La8As3PSe4 (space group C2) by DFT-HSE06 (remark: doubtful: it includes the strain energy of another functional's geometry) -> La2AsSe–La2PSe mixing energy (C2/c endmembers as reference) 0.553 meV/atom
La4AsPSe2 (space group C2) by AM05 (remark: doubtful: it includes the strain energy of another functional's geometry) -> La2AsSe–La2PSe mixing energy (C2/c endmembers as reference) 1.853 meV/atom